Computed values

Within r²SCAN, CaLa2IrO6 (calcium lanthanum iridium oxide) (P21/m, no. 11) is found to have a density ρ of 6.73 g/cc, an energy relative to the most stable decomposition products of 63 meV per atom, a cohesive energy (E_coh) of 6.16 eV/atom and a N(EF) of 0.11 per eV per atom.